Crystal, Case, Method, Remark, Magnetic moment at the Ni solute site [Bohr magnetons]
Ni segregated at the fcc Rh Σ5 (210)[001] symmetric tilt GB, "substituting for Rh, 1.24 solute atoms per nm²", DFT-r2SCAN, the functionals differ on the solute's moment, 0.77
Σ5 (310)[001] symmetric tilt GB in CsCl-type RuAl with Ni on Al sites, 1.18 solute atoms per nm², DFT-r2SCAN, the functionals differ on the solute's moment, 0.39